Relaxed structures from a DFT study of the reaction O-H* + PCl3 → O-PCl2* + HCl (first ligand exchange) on hydroxylated monoclinic HfO2(-111), with 2.3 terminal OH and 2.3 bridging OH per nm²

They can include metastable forms, forms that only their symmetry keeps from distorting, and reference structures, such as a clean host or a free molecule. Many lattices were held, and may come from another functional. Learned potentials proposed many of the starting structures, and made any amorphous part.

A slab (3 Cl, 12 H, 36 Hf, 78 O and 1 P atoms), relaxed in r2SCAN+rVV10 with the first 45 atoms held:
130
Lattice="11.8704 0 0 -4.9449 11.0328 0 0 0 27.5" pbc="T T F"
H 5.751 0.775 6.004
H 0.148 4.439 6
H 6.411 8.122 6.001
O 6.536 0.742 6.556
O 0.933 4.409 6.553
O 7.196 8.091 6.554
H 7.313 2.317 6.789
H 1.708 5.995 6.787
H -3.897 9.674 6.787
O 7.827 3.063 7.194
O 2.221 6.74 7.193
O -3.384 10.418 7.194
O 10.59 0.437 7.717
O 4.985 4.115 7.717
O -0.62 7.793 7.717
O 4.18 0.523 7.891
O -1.425 4.201 7.891
O 4.84 7.878 7.891
O 1.743 1.992 8.309
Hf 9.5 2.307 8.263
O 8.008 5.67 8.308
Hf 3.895 5.984 8.263
O 2.403 9.348 8.307
Hf -1.71 9.662 8.263
Hf 6.26 0.164 8.485
O 8.253 0.694 8.528
Hf 3.756 2.563 8.468
Hf 0.655 3.841 8.484
O 2.648 4.372 8.528
Hf -1.849 6.241 8.467
Hf 6.92 7.519 8.484
O -2.957 8.05 8.527
Hf 4.416 9.918 8.467
Hf 0.508 0.409 8.787
Hf 6.774 4.087 8.787
Hf 1.168 7.764 8.787
O 5.817 2.115 9.188
O 0.213 5.793 9.187
O 6.478 9.47 9.187
O -0.555 2.245 9.378
O 5.71 5.923 9.378
O 0.105 9.6 9.378
O 8.502 3.201 9.728
O 2.897 6.879 9.728
O -2.708 10.556 9.728
O 3.699 2.765 10.434
O -1.905 6.444 10.434
O 4.36 10.124 10.437
O 6.614 0.149 10.787
O 1.006 3.83 10.781
O 7.271 7.508 10.786
O 0.207 0.299 10.939
O 6.472 3.976 10.938
O 0.867 7.654 10.937
Hf 5.493 1.979 11.295
Hf -0.113 5.656 11.293
Hf 6.145 9.339 11.301
Hf -0.269 2.28 11.544
Hf 5.996 5.958 11.544
Hf 0.393 9.634 11.543
O 4.226 0.414 11.615
O -1.381 4.092 11.615
O 4.883 7.768 11.614
O 9.627 1.682 11.679
O 4.018 5.363 11.673
O -1.589 9.04 11.673
Hf -2.697 10.855 11.748
Hf 8.512 3.493 11.751
Hf 2.905 7.174 11.753
Hf 8.366 0.113 11.996
Hf 2.754 3.798 11.981
Hf -2.85 7.471 11.98
O 1.766 1.801 12.349
O 8.032 5.474 12.348
O 2.426 9.152 12.355
O 7.24 1.948 12.502
O 1.63 5.628 12.504
O -3.972 9.306 12.506
O 4.546 3.015 12.835
O -1.058 6.686 12.842
O 5.206 10.356 12.856
O -0.279 2.543 13.575
O 5.984 6.215 13.576
O 0.373 9.879 13.574
O 8.8 3.529 13.917
O 3.191 7.203 13.92
O -2.406 10.89 13.909
O 2.425 3.66 14.08
O -3.184 7.333 14.078
O 3.083 11.009 14.094
Hf 1.467 1.691 14.502
Hf 7.732 5.359 14.498
Hf 2.12 9.039 14.51
O 5.582 1.393 14.698
O -0.015 5.073 14.735
O 6.248 8.746 14.746
Hf 7.582 1.932 14.79
Hf 4.488 3.212 14.801
Hf 1.98 5.607 14.798
Hf -1.117 6.89 14.806
Hf -3.621 9.293 14.76
Hf 5.147 10.567 14.846
O 0.245 0.101 14.97
Hf -1.264 3.472 15.036
O 6.499 3.773 14.985
Hf 4.999 7.145 15.043
O 0.895 7.45 15.006
Hf -0.603 10.831 15.029
O 9.652 1.576 15.404
O 4.052 5.248 15.4
O -1.57 8.928 15.394
O 3.262 1.664 15.569
O -2.345 5.341 15.566
O 3.906 9.003 15.575
O 0.412 2.713 16.093
O 6.691 6.377 16.087
O 1.069 10.082 16.09
H 0.929 3.466 16.495
H 7.197 7.12 16.499
H 1.578 10.847 16.482
O 7.246 1.362 16.704
O 1.693 5.001 16.721
O 7.927 8.765 16.718
H 8.01 1.295 17.288
H 2.479 4.963 17.275
H -3.169 8.774 17.29
P 5.803 10.18 17.846
Cl 5.502 8.298 18.591
Cl 9.268 0.123 18.919
Cl -4.459 10.878 18.879

A slab (3 Cl, 12 H, 36 Hf, 78 O and 1 P atoms), relaxed in r2SCAN+rVV10 with the first 45 atoms held:
130
Lattice="11.8704 0 0 -4.9449 11.0328 0 0 0 27.5" pbc="T T F"
H 5.751 0.775 6.004
H 0.148 4.439 6
H 6.411 8.122 6.001
O 6.536 0.742 6.556
O 0.933 4.409 6.553
O 7.196 8.091 6.554
H 7.313 2.317 6.789
H 1.708 5.995 6.787
H -3.897 9.674 6.787
O 7.827 3.063 7.194
O 2.221 6.74 7.193
O -3.384 10.418 7.194
O 10.59 0.437 7.717
O 4.985 4.115 7.717
O -0.62 7.793 7.717
O 4.18 0.523 7.891
O -1.425 4.201 7.891
O 4.84 7.878 7.891
O 1.743 1.992 8.309
Hf 9.5 2.307 8.263
O 8.008 5.67 8.308
Hf 3.895 5.984 8.263
O 2.403 9.348 8.307
Hf -1.71 9.662 8.263
Hf 6.26 0.164 8.485
O 8.253 0.694 8.528
Hf 3.756 2.563 8.468
Hf 0.655 3.841 8.484
O 2.648 4.372 8.528
Hf -1.849 6.241 8.467
Hf 6.92 7.519 8.484
O -2.957 8.05 8.527
Hf 4.416 9.918 8.467
Hf 0.508 0.409 8.787
Hf 6.774 4.087 8.787
Hf 1.168 7.764 8.787
O 5.817 2.115 9.188
O 0.213 5.793 9.187
O 6.478 9.47 9.187
O -0.555 2.245 9.378
O 5.71 5.923 9.378
O 0.105 9.6 9.378
O 8.502 3.201 9.728
O 2.897 6.879 9.728
O -2.708 10.556 9.728
O 3.697 2.767 10.431
O -1.902 6.437 10.433
O 4.359 10.114 10.438
O 6.611 0.144 10.785
O 1.007 3.829 10.781
O 7.271 7.521 10.798
O 0.206 0.289 10.937
O 6.469 3.983 10.944
O 0.864 7.653 10.936
Hf 5.496 1.985 11.288
Hf -0.105 5.652 11.292
Hf 6.139 9.336 11.291
Hf -0.271 2.277 11.54
Hf 0.387 9.629 11.544
O 4.225 0.411 11.603
O -1.376 4.088 11.617
Hf 5.992 5.97 11.6
O 4.88 7.772 11.613
O 9.625 1.675 11.666
Hf 8.509 3.493 11.747
O 4.025 5.366 11.699
O -1.603 9.037 11.67
Hf -2.689 10.865 11.735
Hf 2.911 7.176 11.764
Hf 8.357 0.119 11.984
Hf 2.755 3.798 11.979
Hf -2.844 7.453 11.971
O 1.763 1.796 12.334
O 8.042 5.474 12.336
O 2.413 9.153 12.357
O 7.235 1.955 12.489
O 1.64 5.634 12.498
O -3.982 9.31 12.543
O 4.536 2.995 12.825
O -1.054 6.684 12.834
O 5.218 10.345 12.859
O -0.295 2.505 13.57
O 6.024 6.277 13.626
O 0.334 9.855 13.581
O 8.799 3.518 13.907
O -2.405 10.887 13.888
O 3.196 7.224 13.965
O 8.015 0.004 14.054
O 2.387 3.631 14.059
O -3.164 7.335 14.074
Hf 1.469 1.7 14.494
Hf 7.724 5.345 14.486
Hf 2.112 9.04 14.505
O 5.588 1.366 14.712
O -0.013 5.063 14.693
Hf -3.621 9.3 14.661
Hf 7.58 1.922 14.794
Hf 4.48 3.203 14.787
Hf 2 5.602 14.791
Hf -1.108 6.865 14.8
Hf 5.145 10.598 14.824
O 6.294 8.77 14.927
O 0.265 0.097 15.01
Hf -1.261 3.474 15.026
O 6.505 3.744 14.989
O 0.878 7.447 15.001
Hf -0.607 10.834 15.04
O 4.063 5.176 15.241
Hf 4.959 7.179 15.219
O 9.653 1.576 15.416
O -1.666 8.934 15.471
O 3.903 9.111 15.496
O 3.255 1.647 15.565
O -2.33 5.321 15.56
O 0.421 2.732 16.078
O 6.785 6.334 16.067
O 1.045 10.065 16.096
H 0.948 3.473 16.49
H 1.568 10.811 16.503
O 7.281 1.315 16.716
O 1.713 5.012 16.701
H 6.688 6.014 16.969
O -3.786 9.19 16.972
H 8.063 1.277 17.273
H 2.451 5.16 17.306
H -2.894 9.07 17.349
Cl 4.349 7.065 17.622
P 6.943 9.99 17.86
Cl 1.163 0.534 18.503
Cl 6.956 8.843 19.55

A slab (3 Cl, 12 H, 36 Hf, 78 O and 1 P atoms), relaxed in r2SCAN+rVV10 with the first 45 atoms held:
130
Lattice="11.8704 0 0 -4.9449 11.0328 0 0 0 27.5" pbc="T T F"
H 5.751 0.775 6.004
H 0.148 4.439 6
H 6.411 8.122 6.001
O 6.536 0.742 6.556
O 0.933 4.409 6.553
O 7.196 8.091 6.554
H 7.313 2.317 6.789
H 1.708 5.995 6.787
H -3.897 9.674 6.787
O 7.827 3.063 7.194
O 2.221 6.74 7.193
O -3.384 10.418 7.194
O 10.59 0.437 7.717
O 4.985 4.115 7.717
O -0.62 7.793 7.717
O 4.18 0.523 7.891
O -1.425 4.201 7.891
O 4.84 7.878 7.891
O 1.743 1.992 8.309
Hf 9.5 2.307 8.263
O 8.008 5.67 8.308
Hf 3.895 5.984 8.263
O 2.403 9.348 8.307
Hf -1.71 9.662 8.263
Hf 6.26 0.164 8.485
O 8.253 0.694 8.528
Hf 3.756 2.563 8.468
Hf 0.655 3.841 8.484
O 2.648 4.372 8.528
Hf -1.849 6.241 8.467
Hf 6.92 7.519 8.484
O -2.957 8.05 8.527
Hf 4.416 9.918 8.467
Hf 0.508 0.409 8.787
Hf 6.774 4.087 8.787
Hf 1.168 7.764 8.787
O 5.817 2.115 9.188
O 0.213 5.793 9.187
O 6.478 9.47 9.187
O -0.555 2.245 9.378
O 5.71 5.923 9.378
O 0.105 9.6 9.378
O 8.502 3.201 9.728
O 2.897 6.879 9.728
O -2.708 10.556 9.728
O 3.697 2.767 10.431
O -1.903 6.436 10.433
O 4.359 10.114 10.438
O 6.611 0.144 10.785
O 1.007 3.829 10.781
O 7.27 7.521 10.798
O 0.206 0.289 10.937
O 6.469 3.983 10.944
O 0.864 7.653 10.936
Hf 5.496 1.985 11.288
Hf -0.105 5.652 11.292
Hf 6.139 9.335 11.29
Hf -0.271 2.277 11.54
Hf 0.387 9.629 11.544
O 4.225 0.411 11.602
O -1.376 4.088 11.617
Hf 5.992 5.969 11.601
O 4.88 7.771 11.614
O 9.625 1.675 11.667
Hf 8.509 3.493 11.747
O 4.025 5.366 11.699
O -1.603 9.037 11.67
Hf -2.69 10.865 11.734
Hf 2.912 7.175 11.764
Hf 8.358 0.119 11.984
Hf 2.755 3.798 11.98
Hf -2.844 7.453 11.971
O 1.763 1.796 12.334
O 8.043 5.473 12.337
O 2.414 9.152 12.356
O 7.236 1.954 12.488
O 1.64 5.634 12.498
O -3.982 9.31 12.542
O 4.537 2.996 12.826
O -1.053 6.684 12.834
O 5.218 10.344 12.858
O -0.295 2.505 13.57
O 6.024 6.278 13.628
O 0.335 9.855 13.581
O 8.799 3.517 13.907
O -2.405 10.886 13.888
O 3.197 7.225 13.966
O 8.016 0.004 14.054
O 2.388 3.631 14.06
O -3.164 7.335 14.074
Hf 1.469 1.7 14.495
Hf 7.724 5.345 14.486
Hf 2.113 9.04 14.505
O 5.589 1.366 14.711
O -0.013 5.063 14.694
Hf -3.621 9.3 14.658
Hf 7.581 1.922 14.794
Hf 4.481 3.203 14.788
Hf 2.001 5.602 14.792
Hf -1.107 6.865 14.8
Hf 5.145 10.598 14.823
O 6.294 8.771 14.931
O 0.265 0.098 15.007
Hf -1.261 3.474 15.025
O 6.506 3.743 14.99
O 0.878 7.448 15.001
Hf -0.606 10.835 15.04
O 4.063 5.176 15.241
Hf 4.959 7.179 15.222
O 9.654 1.576 15.416
O -1.663 8.933 15.469
O 3.903 9.111 15.497
O 3.256 1.646 15.565
O -2.33 5.321 15.56
O 0.421 2.732 16.077
O 6.784 6.333 16.067
O 1.045 10.065 16.097
H 0.946 3.471 16.493
H 1.569 10.811 16.504
O 7.285 1.312 16.716
O 1.711 5.016 16.702
H 6.693 6.023 16.973
O -3.773 9.193 16.963
H 8.072 1.26 17.267
H 2.446 5.17 17.309
H -2.874 9.084 17.325
Cl 4.346 7.063 17.623
P 6.954 9.973 17.866
Cl 1.157 0.532 18.504
Cl 7.001 8.808 19.543

A slab (3 Cl, 12 H, 36 Hf, 78 O and 1 P atoms), relaxed in r2SCAN+rVV10 with the first 45 atoms held:
130
Lattice="11.8704 0 0 -4.9449 11.0328 0 0 0 27.5" pbc="T T F"
H 5.751 0.775 6.004
H 0.148 4.439 6
H 6.411 8.122 6.001
O 6.536 0.742 6.556
O 0.933 4.409 6.553
O 7.196 8.091 6.554
H 7.313 2.317 6.789
H 1.708 5.995 6.787
H -3.897 9.674 6.787
O 7.827 3.063 7.194
O 2.221 6.74 7.193
O -3.384 10.418 7.194
O 10.59 0.437 7.717
O 4.985 4.115 7.717
O -0.62 7.793 7.717
O 4.18 0.523 7.891
O -1.425 4.201 7.891
O 4.84 7.878 7.891
O 1.743 1.992 8.309
Hf 9.5 2.307 8.263
O 8.008 5.67 8.308
Hf 3.895 5.984 8.263
O 2.403 9.348 8.307
Hf -1.71 9.662 8.263
Hf 6.26 0.164 8.485
O 8.253 0.694 8.528
Hf 3.756 2.563 8.468
Hf 0.655 3.841 8.484
O 2.648 4.372 8.528
Hf -1.849 6.241 8.467
Hf 6.92 7.519 8.484
O -2.957 8.05 8.527
Hf 4.416 9.918 8.467
Hf 0.508 0.409 8.787
Hf 6.774 4.087 8.787
Hf 1.168 7.764 8.787
O 5.817 2.115 9.188
O 0.213 5.793 9.187
O 6.478 9.47 9.187
O -0.555 2.245 9.378
O 5.71 5.923 9.378
O 0.105 9.6 9.378
O 8.502 3.201 9.728
O 2.897 6.879 9.728
O -2.708 10.556 9.728
O 3.7 2.779 10.428
O -1.906 6.447 10.437
O 4.363 10.103 10.439
O 6.612 0.147 10.779
O 1.003 3.835 10.779
O 7.275 7.516 10.813
O 0.209 0.284 10.942
O 6.468 3.984 10.94
O 0.86 7.657 10.94
Hf 5.494 1.985 11.284
Hf -0.116 5.658 11.3
Hf 6.15 9.332 11.293
Hf -0.265 2.278 11.538
O 4.216 0.419 11.576
O -1.377 4.081 11.616
Hf 5.989 5.968 11.604
O 4.887 7.77 11.638
Hf 0.386 9.641 11.553
O 9.629 1.664 11.652
Hf 8.513 3.467 11.73
O 4.024 5.374 11.698
O -1.597 9.04 11.69
Hf -2.688 10.868 11.743
Hf 2.903 7.179 11.752
Hf 8.355 0.116 11.981
Hf 2.752 3.803 11.974
Hf -2.831 7.456 11.998
O 1.764 1.81 12.321
O 8.048 5.451 12.325
O 2.421 9.156 12.343
O 7.231 1.95 12.482
O 1.636 5.641 12.492
O -3.97 9.302 12.561
O 4.547 3.009 12.822
O -1.077 6.657 12.856
O 5.23 10.345 12.857
O -0.292 2.494 13.572
O 0.381 9.96 13.569
O 6.032 6.239 13.659
O 8.803 3.481 13.883
O 3.193 7.23 13.944
O -2.414 10.94 13.897
O 2.392 3.651 14.049
O 8.033 0.018 14.051
O -3.219 7.28 14.112
Hf 7.782 5.289 14.411
Hf 1.473 1.702 14.493
Hf 2.084 9.068 14.487
O 5.597 1.401 14.744
O -0.007 5.05 14.727
Hf -3.6 9.298 14.685
Hf 7.583 1.915 14.816
Hf 4.491 3.228 14.781
Hf 1.982 5.602 14.79
Hf -1.118 6.869 14.85
Hf 5.164 10.592 14.815
O 0.886 7.45 14.946
O 6.29 8.725 14.927
O 0.276 0.071 15.03
Hf -1.253 3.455 15.038
O 6.528 3.783 15.047
Hf 4.891 7.213 15.14
Hf -0.625 10.863 15.088
O -1.576 8.924 15.161
O 4.072 5.208 15.26
O 9.667 1.563 15.422
O 3.264 1.715 15.537
O -2.35 5.257 15.536
O 3.893 9.111 15.477
O 0.427 2.717 16.093
O 1.074 10.066 16.077
O 6.913 6.331 16.234
H 0.949 3.455 16.507
H 1.586 10.794 16.52
H 7.368 7.154 16.572
O 7.308 1.317 16.738
O 1.722 5.039 16.709
O -3.648 8.592 16.82
H 6.447 5.926 16.991
H 8.092 1.269 17.293
H 2.467 5.165 17.309
Cl 4.506 7.057 17.609
Cl -1.122 7.331 17.696
Cl -1.731 10.61 17.699
P -2.754 8.717 18.062

A slab (3 Cl, 12 H, 36 Hf, 78 O and 1 P atoms), relaxed in r2SCAN+rVV10 with the first 45 atoms held:
130
Lattice="11.8704 0 0 -4.9449 11.0328 0 0 0 27.5" pbc="T T F"
H 5.751 0.775 6.004
H 0.148 4.439 6
H 6.411 8.122 6.001
O 6.536 0.742 6.556
O 0.933 4.409 6.553
O 7.196 8.091 6.554
H 7.313 2.317 6.789
H 1.708 5.995 6.787
H -3.897 9.674 6.787
O 7.827 3.063 7.194
O 2.221 6.74 7.193
O -3.384 10.418 7.194
O 10.59 0.437 7.717
O 4.985 4.115 7.717
O -0.62 7.793 7.717
O 4.18 0.523 7.891
O -1.425 4.201 7.891
O 4.84 7.878 7.891
O 1.743 1.992 8.309
Hf 9.5 2.307 8.263
O 8.008 5.67 8.308
Hf 3.895 5.984 8.263
O 2.403 9.348 8.307
Hf -1.71 9.662 8.263
Hf 6.26 0.164 8.485
O 8.253 0.694 8.528
Hf 3.756 2.563 8.468
Hf 0.655 3.841 8.484
O 2.648 4.372 8.528
Hf -1.849 6.241 8.467
Hf 6.92 7.519 8.484
O -2.957 8.05 8.527
Hf 4.416 9.918 8.467
Hf 0.508 0.409 8.787
Hf 6.774 4.087 8.787
Hf 1.168 7.764 8.787
O 5.817 2.115 9.188
O 0.213 5.793 9.187
O 6.478 9.47 9.187
O -0.555 2.245 9.378
O 5.71 5.923 9.378
O 0.105 9.6 9.378
O 8.502 3.201 9.728
O 2.897 6.879 9.728
O -2.708 10.556 9.728
O 3.7 2.767 10.435
O -1.905 6.445 10.437
O 4.361 10.122 10.434
O 6.612 0.151 10.783
O 1.003 3.832 10.786
O 7.274 7.505 10.786
O 0.205 0.298 10.94
O 6.471 3.975 10.936
O 0.866 7.652 10.939
Hf 5.492 1.98 11.293
Hf -0.118 5.659 11.301
Hf 6.153 9.333 11.292
Hf 5.994 5.957 11.535
Hf 0.393 9.634 11.541
O 4.225 0.414 11.613
Hf -0.27 2.282 11.554
O -1.382 4.09 11.616
O 4.882 7.768 11.612
O 9.625 1.681 11.679
O 4.015 5.362 11.672
O -1.585 9.038 11.677
Hf -2.7 10.852 11.748
Hf 8.515 3.491 11.753
Hf 2.903 7.171 11.752
Hf 8.36 0.115 11.984
Hf 2.751 3.797 11.982
Hf -2.843 7.471 11.991
O 1.765 1.802 12.341
O 8.027 5.47 12.348
O 2.43 9.15 12.349
O 7.24 1.951 12.504
O 1.625 5.626 12.513
O -3.972 9.304 12.504
O 4.548 3.011 12.838
O 5.207 10.358 12.84
O -1.056 6.678 12.86
O -0.285 2.539 13.591
O 5.975 6.213 13.566
O 0.389 9.895 13.568
O 8.81 3.53 13.933
O 3.187 7.203 13.919
O -2.412 10.89 13.906
O 2.424 3.658 14.077
O -3.185 7.335 14.082
O 3.082 11.008 14.08
Hf 1.469 1.682 14.494
Hf 7.71 5.36 14.482
Hf 2.126 9.04 14.503
O 5.599 1.399 14.725
O 6.253 8.742 14.741
Hf 7.593 1.928 14.793
Hf 4.49 3.213 14.801
O -0.034 5.073 14.797
Hf 1.973 5.601 14.802
Hf -1.118 6.907 14.842
Hf -3.623 9.288 14.784
Hf 5.151 10.561 14.804
O 0.241 0.086 14.993
O 6.503 3.773 14.997
Hf 4.993 7.148 15.03
O 0.901 7.452 14.997
Hf -0.601 10.836 15.02
Hf -1.265 3.455 15.091
O 9.663 1.543 15.391
O 4.053 5.249 15.394
O -1.553 8.95 15.369
O 3.271 1.661 15.558
O -2.392 5.354 15.575
O 3.919 9.013 15.57
O 0.472 2.683 16.075
O 6.671 6.39 16.088
O 1.07 10.074 16.091
H 0.975 3.434 16.495
H 7.191 7.148 16.473
H 1.586 10.823 16.494
O 7.302 1.355 16.724
O 1.728 4.987 16.73
O -3.88 8.667 16.718
H 2.538 4.941 17.247
H -3.07 8.666 17.239
H 8.093 1.319 17.271
Cl -0.887 6.794 17.763
Cl 10.163 3.672 17.934
P 9.296 5.595 18.099
Cl 9.318 5.687 20.164

A slab (3 Cl, 12 H, 36 Hf, 78 O and 1 P atoms), relaxed in r2SCAN+rVV10 with the first 45 atoms held:
130
Lattice="11.8704 0 0 -4.9449 11.0328 0 0 0 27.5" pbc="T T F"
H 5.751 0.775 6.004
H 0.148 4.439 6
H 6.411 8.122 6.001
O 6.536 0.742 6.556
O 0.933 4.409 6.553
O 7.196 8.091 6.554
H 7.313 2.317 6.789
H 1.708 5.995 6.787
H -3.897 9.674 6.787
O 7.827 3.063 7.194
O 2.221 6.74 7.193
O -3.384 10.418 7.194
O 10.59 0.437 7.717
O 4.985 4.115 7.717
O -0.62 7.793 7.717
O 4.18 0.523 7.891
O -1.425 4.201 7.891
O 4.84 7.878 7.891
O 1.743 1.992 8.309
Hf 9.5 2.307 8.263
O 8.008 5.67 8.308
Hf 3.895 5.984 8.263
O 2.403 9.348 8.307
Hf -1.71 9.662 8.263
Hf 6.26 0.164 8.485
O 8.253 0.694 8.528
Hf 3.756 2.563 8.468
Hf 0.655 3.841 8.484
O 2.648 4.372 8.528
Hf -1.849 6.241 8.467
Hf 6.92 7.519 8.484
O -2.957 8.05 8.527
Hf 4.416 9.918 8.467
Hf 0.508 0.409 8.787
Hf 6.774 4.087 8.787
Hf 1.168 7.764 8.787
O 5.817 2.115 9.188
O 0.213 5.793 9.187
O 6.478 9.47 9.187
O -0.555 2.245 9.378
O 5.71 5.923 9.378
O 0.105 9.6 9.378
O 8.502 3.201 9.728
O 2.897 6.879 9.728
O -2.708 10.556 9.728
O 3.698 2.765 10.435
O -1.904 6.444 10.435
O 4.359 10.121 10.437
O 6.612 0.147 10.786
O 1.006 3.828 10.783
O 7.27 7.509 10.786
O 0.208 0.298 10.939
O 6.47 3.976 10.938
O 0.867 7.653 10.938
Hf 5.491 1.978 11.293
Hf -0.113 5.656 11.293
Hf 6.147 9.337 11.299
Hf -0.268 2.279 11.543
Hf 5.994 5.959 11.549
Hf 0.391 9.633 11.542
O 4.224 0.412 11.617
O -1.379 4.09 11.616
O 4.883 7.768 11.614
O 9.627 1.681 11.675
Hf 8.511 3.493 11.747
O 4.017 5.362 11.675
O -1.591 9.04 11.672
Hf 2.907 7.172 11.755
Hf -2.7 10.852 11.75
Hf 8.364 0.115 11.99
Hf 2.754 3.796 11.983
Hf -2.851 7.473 11.981
O 8.032 5.475 12.34
O 1.768 1.799 12.352
O 2.425 9.149 12.357
O 7.239 1.949 12.496
O 1.631 5.628 12.506
O -3.977 9.306 12.512
O 4.544 3.012 12.835
O -1.056 6.688 12.84
O 5.208 10.358 12.854
O -0.28 2.532 13.575
O 5.978 6.217 13.582
O 0.367 9.875 13.575
O 8.806 3.52 13.91
O 3.2 7.199 13.93
O -2.413 10.883 13.914
O 2.427 3.659 14.083
O -3.18 7.334 14.077
O 3.08 11.016 14.084
Hf 1.466 1.685 14.505
Hf 7.738 5.353 14.484
Hf 2.116 9.038 14.504
O 5.58 1.389 14.702
O -0.011 5.071 14.732
Hf 7.582 1.932 14.785
Hf 4.49 3.208 14.801
Hf 1.984 5.606 14.801
Hf -1.115 6.887 14.805
O 6.244 8.744 14.767
Hf -3.626 9.285 14.781
Hf 5.146 10.573 14.834
O 0.243 0.096 14.989
Hf -1.262 3.47 15.034
O 6.499 3.77 14.967
O 0.896 7.448 15.007
Hf -0.608 10.828 15.031
Hf 5.003 7.137 15.072
O 9.649 1.573 15.41
O 4.055 5.241 15.418
O -1.573 8.926 15.407
O 3.26 1.659 15.572
O -2.337 5.334 15.558
O 3.897 9.024 15.557
O 0.414 2.714 16.093
O 6.736 6.348 16.06
O 1.069 10.082 16.091
H 0.93 3.469 16.492
H 7.234 7.086 16.489
H 1.578 10.842 16.485
O 7.242 1.394 16.709
O 1.689 5.006 16.726
O 7.921 8.737 16.736
H 8.011 1.337 17.285
H 2.48 4.962 17.272
H -3.174 8.74 17.307
P 5.512 9.833 17.875
Cl 5.121 7.814 18.147
Cl 3.848 10.587 18.825
Cl 6.888 10.188 19.332

A slab (3 Cl, 12 H, 36 Hf, 78 O and 1 P atoms), relaxed in r2SCAN+rVV10 with the first 45 atoms held:
130
Lattice="11.8704 0 0 -4.9449 11.0328 0 0 0 27.5" pbc="T T F"
H 5.751 0.775 6.004
H 0.148 4.439 6
H 6.411 8.122 6.001
O 6.536 0.742 6.556
O 0.933 4.409 6.553
O 7.196 8.091 6.554
H 7.313 2.317 6.789
H 1.708 5.995 6.787
H -3.897 9.674 6.787
O 7.827 3.063 7.194
O 2.221 6.74 7.193
O -3.384 10.418 7.194
O 10.59 0.437 7.717
O 4.985 4.115 7.717
O -0.62 7.793 7.717
O 4.18 0.523 7.891
O -1.425 4.201 7.891
O 4.84 7.878 7.891
O 1.743 1.992 8.309
Hf 9.5 2.307 8.263
O 8.008 5.67 8.308
Hf 3.895 5.984 8.263
O 2.403 9.348 8.307
Hf -1.71 9.662 8.263
Hf 6.26 0.164 8.485
O 8.253 0.694 8.528
Hf 3.756 2.563 8.468
Hf 0.655 3.841 8.484
O 2.648 4.372 8.528
Hf -1.849 6.241 8.467
Hf 6.92 7.519 8.484
O -2.957 8.05 8.527
Hf 4.416 9.918 8.467
Hf 0.508 0.409 8.787
Hf 6.774 4.087 8.787
Hf 1.168 7.764 8.787
O 5.817 2.115 9.188
O 0.213 5.793 9.187
O 6.478 9.47 9.187
O -0.555 2.245 9.378
O 5.71 5.923 9.378
O 0.105 9.6 9.378
O 8.502 3.201 9.728
O 2.897 6.879 9.728
O -2.708 10.556 9.728
O 3.702 2.767 10.435
O -1.906 6.446 10.434
O 4.36 10.126 10.439
O 6.616 0.151 10.788
O 1.006 3.828 10.78
O 7.269 7.509 10.786
O 0.206 0.298 10.939
O 6.472 3.975 10.939
O 0.865 7.653 10.937
Hf 5.495 1.978 11.295
Hf -0.115 5.656 11.292
Hf 6.144 9.34 11.303
Hf -0.269 2.279 11.54
Hf 5.997 5.958 11.542
Hf 0.393 9.635 11.54
O 4.225 0.414 11.611
O -1.383 4.091 11.612
O 4.883 7.767 11.618
O 9.625 1.684 11.683
O 4.019 5.36 11.674
O -1.588 9.039 11.676
Hf -2.698 10.851 11.748
Hf 8.51 3.495 11.752
Hf 2.904 7.17 11.752
Hf 8.367 0.113 12.001
Hf 2.755 3.796 11.981
Hf -2.853 7.473 11.983
O 1.771 1.798 12.346
O 8.031 5.478 12.35
O 2.425 9.15 12.354
O 7.239 1.948 12.511
O 1.628 5.623 12.5
O -3.974 9.306 12.507
O 4.55 3.009 12.843
O -1.061 6.686 12.84
O 5.204 10.352 12.864
O -0.27 2.551 13.567
O 5.987 6.216 13.576
O 0.375 9.894 13.571
O 8.793 3.542 13.915
O 3.185 7.191 13.909
O -2.409 10.888 13.914
O 2.427 3.658 14.08
O -3.186 7.337 14.084
O 3.082 11.008 14.099
Hf 1.47 1.69 14.495
Hf 7.731 5.366 14.506
Hf 2.116 9.033 14.502
O 5.59 1.398 14.741
O -0.014 5.074 14.732
Hf 7.588 1.934 14.798
Hf 4.491 3.214 14.809
Hf 1.979 5.603 14.797
Hf -1.116 6.89 14.804
O 6.253 8.753 14.769
Hf -3.623 9.294 14.779
Hf 5.139 10.566 14.857
O 0.239 0.104 14.977
Hf -1.267 3.475 15.023
O 6.504 3.777 15.005
Hf 4.994 7.148 15.032
O 0.896 7.446 15.004
Hf -0.601 10.829 15.033
O 9.66 1.593 15.371
O 4.053 5.249 15.402
O -1.553 8.925 15.388
O 3.259 1.664 15.571
O -2.345 5.346 15.569
O 3.896 8.982 15.552
O 0.413 2.708 16.085
O 6.679 6.399 16.1
O 1.07 10.071 16.091
H 0.926 3.462 16.493
H 7.185 7.141 16.511
H 1.592 10.822 16.489
O 7.316 1.321 16.72
O 1.69 4.992 16.72
O -3.871 8.788 16.752
H -3.038 8.685 17.225
H 8.103 1.273 17.273
H 2.474 4.957 17.276
Cl 5.416 10.417 17.726
P 0.389 0.196 18.185
Cl -0.245 1.861 19.223
Cl -4.079 10.023 19.778
